| crystal | space group | method | remark | mixing energy relative to SnBi2Se3 and SnBi2S3 in the Immm structure [meV per atom] |
|---|---|---|---|---|
| Bi2SnSe2S | Imm2 | PBE | doubtful: the cell and its end members may not have kept one structure | 7.002 |